DFT results

Within vdW-DF2, trimethylindium (TMI) on pristine NiAl(110) (coverage 1.08 per nm², reacted: split into InC2H6 (on Al and Ni) and CH3 (on Al and Ni), 1 In-C bond opened) is found to have a shortest C(adsorbate)-Al(surface) bond length of 2.03 Å. Within rev-vdW-DF2, adsorbed (CH$_3$)$_3$CNH$_2$ on Si-terminated tetragonal MoSi$_2$(112) (remark: this method missed its lab check) is found to have an E$_{ad}$ (negative = bound) of -1.37 eV and a formation energy relative to CH$_4$(g), NH$_3$(g) and H$_2$(g) of 1.23 eV. Within HSE06 ΔSCF, a Ga atom (bonded to 4 O at 1.83 to 1.88 Å; 5.3 Å into the β-Ga2O3 from the interface) in a stack of amorphous SiO2 on β-Ga2O3(010) (remark: atoms' shifts narrowly missed their lab check; one small model of the interface) is found to have a Ga 2p core-level shift (CLS) referenced to the mean binding energy within the β-phase Ga$_2$O$_3$ of 0.14 eV. Within scalar-relativistic PBE0, a two-atom system of uncharged Ti and La in free space (different orbitals for different spins, lowest state found) (remark: unlike r2SCAN's) is found to have an excess of α over β electrons at an interatomic distance of 2.2 Å of 1. a substitutional nitrogen impurity (N_O) in amorphous In-Ga-Zn-O of composition In:Ga:Zn = 2:1:3 (charge +1, as N bonded to an O, with O bonded to Zn at 2.03 Å, Zn at 2.05 Å, In at 2.28 Å, and N bonded to Zn at 2.10 Å, In at 2.14 Å, In at 2.21 Å) was studied in r²SCAN (remark: a learned potential made the glass), where its d_O-N equals 1.582 Å, its harmonic frequency of the defect's highest localized mode with the host clamped equals 704 cm-1, its Bader charge of that O equals -0.93 e and its Bader charge of that N equals -0.89 e. Within r²SCAN, vacancy-compensated Sc-doped Pca2₁ Hf$_{0.5}$Zr$_{0.5}$O$_2$, Sc on 6.25% of cation sites and vacancies on 1.56% of O sites (film orientation (111), biaxial strain +2%, alloy model: one Hf$_{15}$Zr$_{15}$Sc$_2$O$_{63}$ SQS, domain state: single, tensor axes: 1 = long axis, 3 = P direction from the fluorite reference) (remark: not checked against measurements) is found to have an elastic modulus C44 of 76 GPa, an elastic modulus C55 of 55 GPa and an elastic modulus C66 of 97 GPa. gaseous MoCp(CO)2⁺ (triplet, cation of: dicarbonyl(cyclopentadienyl)molybdenum) was studied in ωB97M-V//ωB97X-D3(BJ) (remark: a ground state's spin is unsure), where its relative electronic energy of the quintet state (triplet = 0) equals 0.45 eV. a two-atom system of uncharged Zr and In in free space (indium projectile, zirconium target at rest, energies in the laboratory system, classical scattering by the repulsive branch of the lowest state identified) was studied in scalar-relativistic r2SCAN (remark: not checked against measurements), where its nuclear stopping cross section per target atom at a projectile energy of 226 eV equals 585 eV Å², its nuclear stopping cross section per target atom at a projectile energy of 678 eV equals 1090 eV Å², its nuclear stopping cross section per target atom at a projectile energy of 2259 eV equals 2040 eV Å² and its nuclear stopping cross section per target atom at a projectile energy of 6776 eV equals 3280 eV Å². Within HSE06-D3(BJ)//r2SCAN+rVV10, the reaction OH* + AcOH → OAc* + H2O (AcOH = acetic acid) on a-Al$_2$O$_3$ with a surface OH coverage of 7.2 per nm² (1.11 nm² supercell) (remark: r2SCAN+rVV10 missed its lab check on barriers; one patch of a glass that a learned potential made; the slab has a lower form) is found to have a transition-state energy referenced to the reactants at infinite separation of -0.87 eV. wurtzite BeO alloyed with Zn at 8.33% of the cation sites (0 GPa, Be$_{44}$Zn$_4$O$_{48}$ quasirandom supercell, single configuration, one polar domain) was studied in r2SCAN+rVV10 (remark: not checked against measurements), where its piezoelectric coefficient d$_{33}$ equals 1.2 pm/V, its piezoelectric coefficient d$_{31}$ equals -0.6 pm/V, its piezoelectric coefficient d$_{15}$ equals -0.7 pm/V and its d$_{33}$,f of a substrate-clamped film along the c axis equals 0.91 pm/V. Within LDA on r2SCAN+rVV10 geometries, a capacitor stack at 0 V (film: wurtzite Al$_{0.75}$Sc$_{0.25}$N (0001), both electrodes: Zr-terminated ZrB$_2$ (0001)) (8 cation layers, cation-ordered alloy with the minority species in zigzag chains, AlB$_2$-structured ZrB$_2$ strained into lattice match with the film, sharp-interface monodomain model) (remark: not checked against measurements; carriers spilled into the film in r2SCAN+rVV10, so barriers and fields reflect a pinned band edge, not the interface) is found to have a through-thickness electric field in the film (positive along P, negative against it) of 9.8 MV/cm. An H atom (neighbours In at 1.78 Å (which has 5 O), In at 2.16 Å (4 O); nearest O at 2.42 and 2.60 Å; H at 2.09 Å) at an O vacancy holding two H (charge 0; as two H on metals; the missing O was bonded to 4 In; nearest metals In at 1.8 Å, In at 2.4 Å, In at 2.5 Å, In at 3.1 Å and In at 3.7 Å) in In$_2$O$_3$ in the amorphous phase was studied in LAK on r2SCAN geometries (remark: such values missed their lab check, which had only other elements; a learned potential made the glass), where its nuclear quadrupole coupling constant C_Q of ²H equals 0.054 MHz and its asymmetry parameter η of the electric field gradient tensor equals 0.16. Interstitial S in 4H-SiC (space group P63mc) (in the lowest form on its migration path) was studied in r²SCAN (remark: a rival form or path lies close; not checked against measurements), where its Ω$_{rel}$ at q = 0 equals 18.4 Å3. The reaction Cl* + H* → HCl(g) (recombinative desorption) at neighbouring atoms of two dimers in one row (Si-Cl and Si-H) on otherwise H-terminated 1 ML Si on Ge(001)-(2×1) (2.56 nm² surface cell) was studied in transition-state theory on rev-vdW-DF2//r2SCAN+rVV10 (remark: r2SCAN+rVV10 missed its lab check on barriers; a state with two lone dangling bonds may have a lower, spin-polarized form; the products lie above the transition state; the saddle may be that of another motion), where its lg(k/s⁻¹) at 300 °C equals -9.2, its lg(k/s⁻¹) at 400 °C equals -5.9 and its lg(k/s⁻¹) at 500 °C equals -3.3. the first intermediate in the aqueous cleavage of the Si-N bond of Si(NH2)3-N(CH3)2 (a cluster model of SiCN) by OH⁻ (3 further explicit waters, etchant at 1 mol/L, associative path; at this point: adduct) was studied in B3LYP-D4/C-PCM, where its Si–N distance to the leaving group equals 1.924 Å, its interatomic distance between Si and O in the new bond equals 1.823 Å and its angle between the newly bound group and the leaving group at the reaction center equals 179 deg. Within rev-vdW-DF2 with HSE06 band edges, a C$_\text{Zr}$ center in monoclinic ZrO$_2$ (chemical potentials referenced to the elemental phases) (remark: not checked against measurements) is found to have a defect formation energy E^f for a mid-gap Fermi level of 8.65 eV and an energetically most favorable charge state, Fermi level halfway between VBM and CBM of 0.00 e. Within rev-vdW-DF2 with spin-orbit coupling, a 5-layer stack of BN in Ab Bc Ca Ab Ca stacking (stacking written from the bottom layer up, anion sites capitalized) (remark: not checked against measurements) is found to have a conduction band minimum at M relative to the top vacuum level of -1.772 eV, a layer 1 contribution to the CBM (layers counted from the bottom) of 2 %, a layer 2 contribution to the CBM (layers counted from the bottom) of 13 %, a layer 3 contribution to the CBM (layers counted from the bottom) of 29 %, a layer 4 contribution to the CBM (layers counted from the bottom) of 48 % and a layer 5 contribution to the CBM (layers counted from the bottom) of 7 %. an isolated pair of neutral H and Cr atoms (lowest electronic state found, positive if the Cr end is positive) was studied in scalar-relativistic r2SCAN, where its permanent dipole moment (PDM) at R = 0.25 Å equals 0.25 D, its permanent dipole moment (PDM) at R = 0.3 Å equals 0.32 D, its permanent dipole moment (PDM) at R = 0.35 Å equals 0.43 D, its permanent dipole moment (PDM) at R = 0.4 Å equals 0.55 D, its permanent dipole moment (PDM) at R = 0.45 Å equals 0.67 D and its permanent dipole moment (PDM) at R = 0.5 Å equals 0.76 D. a lone W adatom on 1.5% biaxially compressed Cu(100) was studied in transition-state theory on r2SCAN+rVV10 (remark: not checked against measurements; functionals disagree on its spin; the prefactor is assumed, and may be tenfold off), where its atomic exchange rate per path, adatom with surface atom, at 25 °C equals 0.0063 s⁻¹, its atomic exchange rate per path, adatom with surface atom, at 100 °C equals 5.4 s⁻¹, its atomic exchange rate per path, adatom with surface atom, at 250 °C equals 12000 s⁻¹ and its atomic exchange rate per path, adatom with surface atom, at 400 °C equals 840000 s⁻¹. Within r2SCAN + Boltzmann transport with a constant mean free path, LiZnGe (space group P$\bar{6}$m2, #187) (structure optimized with r2SCAN) (remark: this method missed its lab check; so anisotropic that a polycrystal's value can lie far from the mean) is found to have a 1/(e·abs(mean R$_H$)) at 295 K of 0.718 ×10²² cm⁻³ and a μ$_H$/λ at 295 K (mean free path λ in nm) of 3.43 cm² V⁻¹ s⁻¹. A Cu$_\text{Si}$ center in sinoite (Si$_2$N$_2$O) (charge -2, spin 1/2, about C1 symmetry, nucleus: Si with 1 O at 1.57 Å and 3 N at 1.74 to 1.75 Å, 3.02 Å from the atom with the most spin) was studied in DD-PBE0 on HSE06 geometries (remark: the isotropic part lacks core polarization), where its isotropic hyperfine interaction with the ²⁹Si nucleus equals -8.63 MHz and its silicon-29 dipolar hyperfine coupling constant (A∥ − A$_{iso}$)/2 equals -1.24 MHz. the gas-phase reaction SiHF3 → SiF2 + HF was studied in transition-state theory on ωB97M(2)//PBE0-D3(BJ) with Lindemann falloff (remark: the same calculation in ωB97M-V missed its lab check on main-group rates), where its common logarithm of the gas-phase rate coefficient in s⁻¹ at 300 °C, N$_2$ pressure 100 Pa equals -19.2. wurtzite AlN with 12.5% Zn on the cation sublattice compensated by V_N on 4.17% of N sites (stress-free, Al$_{42}$Zn$_6$N$_{46}$ SQS supercell, one configuration) was studied in r²SCAN (remark: not checked against measurements), where its cell length a equals 3.135 Å and its c equals 5.024 Å. the gas-phase reaction Y(OAc)3 → Y(OAc)2 + OAc was studied in ωB97M-V//PBE0-D3(BJ) (remark: not checked against measurements; the functionals disagree widely), where its bond dissociation enthalpy (BDE) at 298 K equals 606.7 kJ mol⁻¹, its free energy change ΔG for the reaction at 298 K, 1 bar equals 552 kJ mol⁻¹, its free energy change ΔG for the reaction at 500 K, 1 bar equals 513 kJ mol⁻¹ and its free energy change ΔG for the reaction at 700 K, 1 bar equals 474 kJ mol⁻¹. Within harmonic transition-state theory on rev-vdW-DF2, the reaction Al(CH3CH(CH2)CH3)2(Cp)* → Al(CH3CH(CH2)CH3)2* + (Cp)* on Al/Ir-terminated IrAl(110) (remark: this method missed its lab check on barriers) is found to have a log10 of the rate constant of the forward reaction in s⁻¹ at 200 °C of 10.4, a log10 of the rate constant of the forward reaction in s⁻¹ at 300 °C of 11.0, a log10 of the rate constant of the forward reaction in s⁻¹ at 400 °C of 11.4, a base-10 logarithm of the per-site reverse rate constant in s⁻¹ at 300 °C and unit coverages of 9.0 and a base-10 logarithm of the reactive sticking coefficient at 300 °C of 0.0. an adatom of Se on free-standing monolayer 1T-HfSe2 was studied in r2SCAN+rVV10 (remark: depends on the cell's size; not checked against measurements), where its binding energy of the free neutral atom to the sheet (positive if bound) equals 1.66 eV. Within r2SCAN on r2SCAN+rVV10 geometries, a surface Ga atom (bonded to 4 O; 4.7 Å below the adsorbate-free surface's top heavy atom) beside intact adsorbed TaCl5 on amorphous InGaZnO$_4$ surface at a coverage of 6.9 OH per nm² (surface coverage 0.86 nm⁻²) (remark: one small patch, and a learned potential made the glass; the surface is metastable, as it has a lower form; at best metastable, as a reacted form is lower; a bond of the surface opens) is found to have a Bader atomic charge q(Ga) in the electronic ground state of 1.91 e and a Ga Bader charge (core-hole state, incl. hole charge) of 2.29 e. GaAs (space group F-43m) (in compression along [100], other stresses relaxed) was studied in r²SCAN, where its change in volume when compressed to 0.8% strain equals -0.3 %, its change in volume when compressed to 2% strain equals -0.8 %, its change in volume when compressed to 4% strain equals -1.5 %, its change in volume when compressed to 6% strain equals -2.2 %, its change in volume when compressed to 8% strain equals -2.8 % and its change in volume when compressed to 10% strain equals -3.4 %. a gallium dangling bond back-bonded to three nitrogen atoms near the interface of SiO$_2$ on polar Al$_{0.25}$Ga$_{0.75}$N faces (0.6 Å into the Al0.25Ga0.75N from interface 1, the metal face, (0001), of Al0.25Ga0.75N against SiO2, total charge 0, reaction: Ga• + H2 → Ga-H + H) was studied in LC-ωPBE (remark: one path at one site in one model; the H2 is bound to the site; the released atom ends up bonded, not free; not checked against measurements), where its activation barrier in the forward direction equals 1.02 eV, its E$_a$,rev equals 1.01 eV and its reaction energy ΔE$_r$ (E$_{FS}$ − E$_{IS}$) equals 0.01 eV. a two-atom system of uncharged K and La in free space (lowest-energy state found, zero impact parameter, as a function of c.m. collision energy) was studied in scalar-relativistic MP2 (remark: not checked against measurements), where its r$_{min}$ at 1 eV equals 2.605 Å, its r$_{min}$ at 3 eV equals 2.225 Å, its r$_{min}$ at 10 eV equals 1.867 Å, its r$_{min}$ at 30 eV equals 1.519 Å, its r$_{min}$ at 100 eV equals 1.162 Å and its r$_{min}$ at 300 eV equals 0.870 Å. Si dangling bond with two N and one O back bonds near the Si(001)/Si$_4$O$_5$N$_2$ interface (4.1 Å into the amorphous Si4O5N2 from interface 1, total charge 0, reaction: Si-H + H2O → Si-OH + H2) was studied in r2SCAN+rVV10 + transition-state theory with a kT/h prefactor (remark: one path at one site in one model; an end point may not be fully relaxed; more than one step, with one saddle converged; not checked against measurements), where its base-10 logarithm of the reverse rate constant (s⁻¹) including zero-point energy at 125 °C equals -14.3 and its base-10 logarithm of the reverse rate constant (s⁻¹) including zero-point energy at 400 °C equals -3.0. Within PBE0-D4//rev-vdW-DF2, solid C4H14N2Si2 (SMILES CN(C)N1[SiH2]CC[SiH2]1) (molecular crystal, space group P21/c, Z = 4 in the primitive cell) (remark: the same calculation in rev-vdW-DF2 missed its lab check on differences between like compounds) is found to have an E$_{sub}$ (no ZPE or thermal corrections) of 69.3 kJ mol⁻¹, a sublimation enthalpy ΔH$_{sub}$ at 298 K of 64.6 kJ mol⁻¹ and a change in D4 dispersion energy on sublimation (static, gas minus crystal) of 74.3 kJ mol⁻¹.